{"formula": "UFeSr2O6", "sg": "P21/c", "xc": "r²SCAN+U", "magnetization M [μB per atom]": 0.60}
{"formula": "CdZn4O5", "sg": "Cmc21", "case": "(100) surface", "xc": "DFT (r2SCAN)", "E_surf [J m-2]": 1.08}
{"formula": "Zr5As2Te4", "sg": "R-3m", "xc": "DFT (r2SCAN)", "magnetization M [μB per atom]": 0.00}
{"formula": "Cu2InAlTe4", "sg": "I-42m", "xc": "r²SCAN+rVV10", "mass density [g/cm3]": 5.69, "decomposition energy ΔEd (compound minus competing phases) [meV/atom]": 3, "cohesive energy (E_coh) [eV per atom]": 3.43}
{"formula": "Cu2BaO2", "sg": "I41/amd", "case": "temperature: 300", "xc": "hybrid DFT (HSE06)", "κL along the highest-κL direction (BTE, HSE06, 300 K) [W m⁻¹ K⁻¹]": 2.85, "isotopically pure mean κL at 300 K (HSE06, BTE) [W m⁻¹ K⁻¹]": 2.53, "HSE06-BTE ratio of four-phonon to total scattering for heat-conducting modes at T = 300 K [%]": 17.1, "phonon mean free path at 50% cumulative lattice thermal conductivity at 300 K (BTE, HSE06) [nm]": 9.4, "a-axis lattice thermal conductivity at 300 K (BTE, HSE06) [W m⁻¹ K⁻¹]": 2.85, "b-axis lattice thermal conductivity at 300 K (HSE06, phonon BTE) [W m⁻¹ K⁻¹]": 2.85}
{"formula": "ScSbTe3", "sg": "R3m", "xc": "AMSET (on HSE06's bands)", "μe in the photodiode [cm²/(V s)]": 91.2, "hole mobility in the photodiode [cm²/(V s)]": 124.9}
{"formula": "CsRb2HoP2O8", "sg": "P-3m1", "xc": "hybrid DFT (HSE06)", "remark": "4f levels left out", "computed E_gap [eV]": 6.76}
{"formula": "spinel Mn2ZnO4", "xc": "DFT (r2SCAN)", "largest atomic magnetic moment [μB]": 3.24, "saturation magnetisation μ_0M_s [T]": 0.00, "energy of the lowest non-ferromagnetic order relative to the ferromagnetic state [meV per magnetic atom]": -68}
{"formula": "WNiCa2O6", "sg": "P21/c", "xc": "Boltzmann equation in r²SCAN+U", "remark": "without scattering by spins", "ratio of maximum to minimum directional lattice thermal conductivity at 300 K from the Boltzmann transport equation with r2SCAN+U": 1.20, "minimum over directions of the lattice thermal conductivity κl at 300 K from Boltzmann transport using r2SCAN with a Hubbard U correction [W m⁻¹ K⁻¹]": 4.67, "mean phonon thermal conductivity κph at 300 K calculated using r2SCAN with a Hubbard U correction [W m⁻¹ K⁻¹]": 5.10}
{"formula": "double perovskite WMnBa2O6", "sg": "Fm-3m", "xc": "hybrid DFT (HSE06)", "remark": "without scattering by spins", "a-axis lattice thermal conductivity at 300 K (BTE, HSE06) [W m⁻¹ K⁻¹]": 3.79, "b-axis lattice thermal conductivity at 300 K (HSE06, phonon BTE) [W m⁻¹ K⁻¹]": 3.79, "HSE06 lattice thermal conductivity κ_lat in the c direction at 300 K from the phonon Boltzmann equation [W m⁻¹ K⁻¹]": 3.79, "isotopically pure mean κL at 300 K (HSE06, BTE) [W m⁻¹ K⁻¹]": 3.80, "κL along the highest-κL direction (BTE, HSE06, 300 K) [W m⁻¹ K⁻¹]": 3.79}
{"formula": "Mo4Ca7O19", "sg": "C2/m", "xc": "hybrid DFT (HSE06)", "formation energy per atom [eV per atom]": -2.53}
{"formula": "Cd2Mg2Te3Se", "sg": "C2", "xc": "r²SCAN+rVV10", "magnetization M [μB per atom]": 0.00}
{"formula": "Ti6CN2", "sg": "P42/mnm", "xc": "DFT (r2SCAN)", "r2SCAN square-wire resistivity ρ (w = 8 nm, T = 300 K, any SOC correction included) [μΩ·cm]": 29.5, "electron transport relaxation time τtr at 300 K (Drude model, r2SCAN, incl. any SOC correction) [fs]": 14.6, "phonon contribution to the resistivity at 77 K from Ziman's formula with the r2SCAN functional and any spin-orbit coupling (SOC) correction [μΩ·cm]": 2.00, "r²SCAN intraband plasma frequency with spin-orbit coupling correction, if any [eV]": 3.40, "d ln ρe-ph/dT at T = 300 K (r2SCAN, SOC-corrected where applicable) [% per K]": 0.440, "ratio of worst-direction to best-direction resistivity in r2SCAN, after any SOC correction": 1.84}
{"formula": "wolframite-type ScTaO4", "sg": "P2/c", "xc": "r²SCAN+D4", "formation energy per atom [eV per atom]": -3.54}
{"formula": "In5CuCa", "sg": "P4/mmm", "xc": "phonons alone in r²SCAN, at 300 K", "electron MFP at 300 K (r²SCAN, incl. SOC correction if any) [nm]": 7.9, "intrinsic (phonon-limited) resistivity ρ at 300 K [μΩ·cm]": 15.85}
{"formula": "Pt2Y6C", "sg": "C2/m", "case": "(401)-oriented surface", "xc": "DFT (r2SCAN)", "E_surf [J m-2]": 1.13}